Simulation summary

When an O atom (bonded to 3 In and 1 Zn; 2.47 Å from the defect) at an O vacancy (charge +2; the missing O was bonded to 4 In; nearest metals In at 2.3 Å, In at 2.5 Å, In at 2.7 Å, In at 2.8 Å and Zn at 3.1 Å) in amorphous In-Zn oxide (In:Zn = 1:1) is calculated with HSE06 on r²SCAN geometries (remark: such values missed their lab check; a learned potential made the glass; includes a lasting rearrangement of the glass), the ¹⁷O NMR quadrupolar coupling parameter C_Q is 2.82 MHz.